With rev-vdW-DF2//r2SCAN+rVV10, we obtain for the etch step *ReCl3 + *Cl → ReCl4(g) (the Re is an adatom, and takes Cl from the terrace) on Re(0001) with 5.7 Cl/nm² on the terrace (A = 1.05 nm² per surface cell) (remark: not checked against measurements) an activation barrier of 0.18 eV and a reverse barrier (from the adsorbed products) of 0.16 eV.

With PBEsol (partly with r2SCAN force constants) + T-matrix and Boltzmann transport, we obtain for Mo substituting for Hf (MoHf) in baddeleyite-type HfO2 (+2 charge state, 1 × 10²⁰ defects per cm³, excluding phonon scattering by free carriers) (remark: the same calculation in r2SCAN missed its lab check on dopants that give free carriers; the defect's scattering is probably a little low; the host's anharmonic force constants fit less well than usual) a mean phonon-defect scattering rate from the force-constant change alone (1.5 THz) of 1.4 ns⁻¹, a mean phonon-defect scattering rate from the force-constant change alone (2 THz) of 6.0 ns⁻¹, a mean phonon-defect scattering rate from the force-constant change alone (3 THz) of 32 ns⁻¹, a mean phonon-defect scattering rate from the force-constant change alone (4 THz) of 44 ns⁻¹, a mean phonon-defect scattering rate from the force-constant change alone (6 THz) of 63 ns⁻¹ and a mean phonon-defect scattering rate from the force-constant change alone (8 THz) of 82 ns⁻¹.

With r2SCAN+rVV10, we obtain for a single W adatom on Ru(0001) covered by one pseudomorphic Mo layer (remark: the added element's arrangement is assumed) a distance to the nearest Mo atom (at its lowest site) of 2.44 Å, a height above the clean surface's outermost atom (at its lowest site) of 1.82 Å, a Bader charge (at its lowest site) of -0.10 e and a magnitude of its Hirshfeld spin moment (at its lowest site) of 0.00 μB.

With hybrid DFT (HSE06), we obtain for a Si dangling bond (backed by three C) with added F near the interface of nitrided SiO2 on the polar faces of 4H-SiC (0.7 Å into the 4H-SiC from interface 1, the Si face, (0001), of 4H-SiC against nitrided SiO2) (remark: one site in one model; shallow levels aren't counted; a lower structure may be missing) a stable charge across the gap of 4H-SiC of 0.00 e.

Calculations on the Cl adatom on free-standing monolayer SnS (puckered) with r2SCAN+rVV10+SOC (remark: such values missed their lab check) yield a transition level above valence band (+1/-1) of 0.60 eV, a transition level below conduction band (+1/-1) of 1.18 eV and a transition level relative to the vacuum level (+1/-1) of -4.36 eV.

With r2SCAN+rVV10, we obtain for the reaction Si-C + H2O → Si-OH + H-C of one molecule with one Si-C bond in a-SiBCN (8 at.% H, Si28B24N54C8H10 supercell) (at one 1.97 Å bond picked for a low product, with the attacked Si bonded to 3 N and 1 C, and the leaving C to 4 Si at angles of 94°, 115° and 116° to the bond, before the molecule comes) (remark: the glass is a bond-switching model) a Bader charge of the attacked Si of 2.95 e and a Bader charge of the leaving C of -2.67 e.

Calculations on the gas-phase reaction Sc(OtBu)3 + NH3 → Sc(NH2)(OtBu)2 + tBuOH with CCSD(T)//PBE0-D3(BJ) (remark: not checked against measurements) yield a reaction enthalpy at 298 K of 81.2 kJ/mol.

Calculations on Mg migration by the interstitial mechanism in zinc-blende InP in F-43m (path: the lowest for long-range travel, charge +2) with DFT (r2SCAN) (remark: this method missed its lab check) yield a lowest principal value of the saddle's elastic dipole less the ground state's orientation average (positive if it expands the crystal) of -1.2 eV, a middle principal value of the saddle's elastic dipole less the ground state's orientation average (positive if it expands the crystal) of 1.8 eV and a highest principal value of the saddle's elastic dipole less the ground state's orientation average (positive if it expands the crystal) of 1.8 eV.